First-principles data

Calculations on BaCaCuZn4Ge3 (Pmm2) (1 + 1 superlattice) with GGA-PBEsol yield a cell volume per atom of 19.3 Å³ per atom.
Calculations on Mo$_{2}$AlN (P$\bar{6}$m2) with r²SCAN yield a cell volume per atom of 12.7 Å³ per atom.